DFT results

Q: What does rev-vdW-DF2//r2SCAN+rVV10 give for the reaction [CHO2]* + Ru(EtCp)2 → EtCp* + [CHO2]Ru(EtCp) (Ru(EtCp)2 = bis(ethylcyclopentadienyl)ruthenium) at a full inhibitor layer of HCOOH (bound by HCOOH + OH* → CHO2* + H2O; 4.1 per nm²), less one molecule per cell, on a-SiO2 with a surface OH coverage of 4.1 per nm² (1.45 nm² supercell) (remark: not checked against measurements; one patch of a glass that a learned potential made; the separated products may be too high; the slab has a lower form)?
A: The overall energy change of reaction from isolated reactants to isolated products is 2.38 eV.

Q: What does DFT (PBEsol) give for the band of the symmetric N-C stretch of CH3 bonded to N (mixed with the rock of CH3 bonded to N; 3 modes per cell) at the reacting site after the step O-H* + Hf(NMe2)4 → O-Hf(NMe2)3* + HNMe2 on OH/H-terminated Ge(100)-(2×1) (one of each per dimer, all OH on the same side of the dimer row) (cell area 1.3 nm²) (remark: not checked against measurements; the product may have lower forms; rough, from few k-points)?
A: The IR intensity per cell summed over both in-plane directions is 360 km/mol.

Task: estimate the DFT (r2SCAN) result for wurtzite Al0.67Sc0.33N with Mg on 6.25% of the cation sites and compensating vacancies on 2.08% of the N sites (relaxed lattice parameters and positions (zero stress), one Al29Sc16Mg3N47 SQS, no configurational averaging).
Answer: vL along c at constant D 8.54 km/s

Task: estimate the ωB97M-V with measured sublimation enthalpies and rev-vdW-DF2's formation energy of the solid result for the reaction 1/2 [CoCl2]2(g) + 3 SiH3N(CH3)2(g) → CoSi2(s) + 3 CH3NCH2(g) + SiCl2(g) + 6 H2(g) (remark: this method missed its lab check).
Answer: reaction enthalpy at 298 K 2.15 eV

Q: What does HSE06 on r2SCAN geometries give for an O atom (bonded to 3 In and 1 Zn; 2.97 Å from the defect) at interstitial H (charge +1; as a hydroxyl; nearest metals Zn at 2.5 Å, In at 2.5 Å, In at 2.7 Å, In at 2.7 Å and In at 2.8 Å) in amorphous In-Zn oxide (In:Zn = 1:2) (remark: such values missed their lab check; a learned potential made the glass)?
A: The C_Q (e²qQ/h) of ¹⁷O is 2.73 MHz.

Task: estimate the ωB97M-V//ωB97X-D3(BJ) result for the reactant complex of the gas-phase insertion CuCl + SiH2 → Cu(SiH2Cl) (singlet) (remark: not checked against measurements).
Answer: ΔH(298 K) relative to separated reactants -179.5 kJ mol⁻¹

Task: estimate the r2SCAN+rVV10 result for polar o-HfO2 (011) (bulk Pmn2_1, free-standing slab, 5 cation layers) (indices referred to a 3.4 × 5.1 × 3.8 Å cell, 1 F⁻ adsorbed on the positive surface and as many F substituting for O on the negative surface per 43 Å² cell) (remark: not checked against measurements; it may have no barrier to the lower form; only metastable).
Answer: cation layer 1–2 spacing change vs. bulk (layer 1 at the positive polar face) -1.2 %, cation layer 2–3 spacing change vs. bulk (layer 1 at the positive polar face) -0.2 %, cation layer 3–4 spacing change vs. bulk (layer 1 at the positive polar face) 0.0 % and cation layer 4–5 spacing change vs. bulk (layer 1 at the positive polar face) 0.0 %

Task: estimate the hybrid DFT (HSE06) result for Cu on Ge's site in rutile GeO2 in P42/mnm (charge -1, spin 1, about D2h symmetry, nucleus: Cu with 6 O at 1.94 to 1.96 Å, part of the defect and with the most spin) (remark: transition-metal guests' couplings missed their lab check; the orbital term is left out, and may be large).
Answer: anisotropic part (A∥ − A_iso)/2 of the ⁶³Cu hyperfine interaction -14.9 MHz

Q: What does PBEsol (partly with r2SCAN force constants) + T-matrix and Boltzmann transport give for O on Si's site in diamond cubic Si in Fd-3m (charge -1, 1 unpaired electron, O relaxed off the site, like an interstitial beside a vacancy, no free-carrier scattering, 1e20 defects/cm³, 300 K, relaxation-time approximation) (remark: the same calculation in r2SCAN missed its lab check on dopants that give free carriers; leaves out scattering by the defect's spin or reorientation; from a small supercell, whose images affect the defect strongly; rough, as an atom is too loosely held to be harmonic; sensitive to a small gap between the defect's levels)?
A: The phonon frequency at 50% thermal conductivity accumulation is 1.0 THz and the cutoff phonon mean free path for 50% accumulation of κ_lat is 1500 nm.

Task: estimate the r2SCAN-D4//ωB97X-D3(BJ) result for an intermediate formed when MoO2Br2 undergoes gas-phase ligand exchange with AlH(CH3)2 to yield MoH(O)2Br and Al(CH3)2Br (spin singlet, original and newly formed bonds coexisting) (remark: not checked against measurements).
Answer: ΔH(298 K) relative to separated reactants -96.1 kJ mol⁻¹

Q: What does ωB97M-V//ωB97X-D3(BJ) give for the gas-phase ion-pair formation e⁻ + SiMe3(vinyl) → SiMe3⁺ + C2H3⁻ + e⁻ (remark: not checked against measurements)?
A: The thermodynamic energy threshold E_thr at 0 K is 9.71 eV.

Q: What does r2SCAN+rVV10 with HSE06 band edges give for a Re substitutional on Mo in 2H-MoTe2?
A: The zero-phonon transition energy for hole capture by the q = 0 defect is 0.91 eV, the lattice reorganization energy λ (h⁺ capture, initial q = 0) is 0.22 eV, the mean energy of the phonons coupled to hole capture by a centre of charge 0 is 14 meV, the lower-bound Huang-Rhys factor for capture of a hole by the defect with charge 0 is 15.2, the crossing-point barrier for nonradiative multiphonon hole capture by the center in charge state 0 is 0.55 eV and the FWHM at 300 K of the luminescence from hole capture by a centre of charge 0 is 0.25 eV.

Task: estimate the DFT (r2SCAN) result for an O atom (bonded to 1 In and 3 Zn; 3.46 Å from the defect) at interstitial H (charge -1; as a hydroxyl; nearest metals In at 2.3 Å, In at 2.7 Å, Zn at 2.8 Å, In at 2.8 Å and Zn at 3.0 Å) in amorphous In-Zn oxide (In:Zn = 1:1) (remark: not checked against measurements; a learned potential made the glass; it may ionize in a larger cell; metals trap two of the electrons, and in HSE06 such forms are almost never as stable as charge +1; includes a lasting rearrangement of the glass; without the cell's charged background, about 0.2 eV higher per unit of positive charge; with the core hole its sign may differ).
Answer: initial-state oxygen 1s core-electron binding energy minus its mean value in the film without defects 0.05 eV and defect-induced initial-state shift in the O 1s binding energy of the same atom 0.29 eV

Task: estimate the ωB97M-V//ωB97X-D3(BJ) result for gaseous Ir(CO)(NO) (name: carbonyl(nitrosyl)iridium) (remark: not checked against measurements; the double hybrid and the other functionals disagree; spin-contaminated).
Answer: AEA 1.53 eV

Q: What does ωB97M-V//PBE0-D3(BJ) give for the gas-phase reaction GeH4 + H2S → GeH3(SH) + H2 (remark: not checked against measurements)?
A: The enthalpy of reaction at 298 K is -21.9 kJ mol⁻¹, the G(products) − G(reactants) at 298 K and 1 bar is -20 kJ mol⁻¹, the G(products) − G(reactants) at 500 K and 1 bar is -20 kJ mol⁻¹ and the G(products) − G(reactants) at 700 K and 1 bar is -21 kJ mol⁻¹.

Task: estimate the r2SCAN+rVV10 result for Al_6 on ML 1T-PtSe2 (remark: this method missed its lab check; reactions weren't searched for, so a lower one may exist).
Answer: energy of the configuration with broken surface bonds relative to the lowest-energy intact one -3.73 eV

Task: estimate the HSE06 on r2SCAN+rVV10 geometries result for wurtzite Al0.67Sc0.33N with 8.33% La on the cation sublattice ((0001) film, in-plane biaxial strain 0%, a single quasi-random Al28Sc16La4N48 configuration) (remark: this method missed its lab check).
Answer: calculated energy band gap (counting any defect levels) 3.81 eV

Task: estimate the ωB97M-V//ωB97X-D3(BJ) result for the gas-phase dissociative electron attachment e⁻ + 4-MeOC6H4NH2 → C6H6NO⁻ (SMILES Nc1ccc([O])cc1) + CH3 (parent molecule: 4-methoxyaniline) (remark: not checked against measurements).
Answer: thermodynamic energy threshold E_thr at 0 K 0.75 eV

Task: estimate the DFT (r2SCAN) result for an O atom (neighbours Zn at 2.11 Å (which has 4 O), In at 2.14 Å (5 O), In at 2.15 Å (4 O), In at 2.17 Å (6 O); 2.61 Å from the defect) at an O vacancy (charge +1; the missing O was bonded to 1 In and 3 Zn; nearest metals Zn at 1.8 Å, In at 2.0 Å, Zn at 2.5 Å, Zn at 2.8 Å and Zn at 3.7 Å) in amorphous In-Ga-Zn-O (In:Ga:Zn = 5:1:6) (remark: not checked against measurements; a learned potential made the glass; it may ionize in a larger cell; this form is never the stable one in HSE06).
Answer: isotropic component of the ¹⁷O hyperfine tensor -70.0 MHz, ¹⁷O hyperfine tensor eigenvalue closest to zero -57.7 MHz, principal value of A(¹⁷O) with the second-largest magnitude -57.9 MHz and principal ¹⁷O HFCC (largest in magnitude) -94.5 MHz

Q: What does hybrid DFT (HSE06) give for NbS in P-6m2 (r2SCAN structure)?
A: The ρλ along the a axis at constant λ is 9.39 ×10⁻¹⁶ Ω m², the product of bulk resistivity and electron mean free path for current along c, with constant mean free path is 6.36 ×10⁻¹⁶ Ω m² and the ρλ (constant λ, from direction-averaged σ) is 8.10 ×10⁻¹⁶ Ω m².

Q: What does DFT (r2SCAN) give for dissolved Ag in WSi2 in I4/mmm (rich limits set by the pure elements or spontaneous vacancies, ignoring other compounds) (remark: not checked against measurements; may not be converged with the cell's size; this route is in doubt)?
A: The W-rich equilibrium activation enthalpy of interstitial diffusion, with its most stable site as the zero of energy is 7.66 eV and the Si-rich equilibrium activation enthalpy of interstitial diffusion, with its most stable site as the zero of energy is 7.19 eV.

Task: estimate the rev-vdW-DF2 result for CH2OH on CH2CHCH2-precovered Rh(111) (3.0 CH2CHCH2/nm²) (surface cell area 1.01 nm²).
Answer: net Bader charge of the adsorbate -0.14 e, ΔΦ (after minus before adsorption) -0.04 eV and highest harmonic vibrational frequency of the adsorbate 3492 cm^-1

Q: What does RPBE//r2SCAN+rVV10 give for the reaction Zr(C2H5)* + F* + C2H6(g) → Zr(C2H5)2* + HF(g) at a top Zr atom (originally bonded to 6 F) on β-ZrF4(100) surface (1.54 nm² surface cell) (remark: not checked against measurements)?
A: The reaction energy for uptake of the ligand is 3.33 eV.

Q: What does ωB97M-V//ωB97X-D3(BJ) give for the gas-phase dissociative electron attachment e⁻ + AuMe(PF3) → AuMe + PF3⁻ (remark: not checked against measurements)?
A: The thermodynamic energy threshold E_thr at 0 K is 1.80 eV.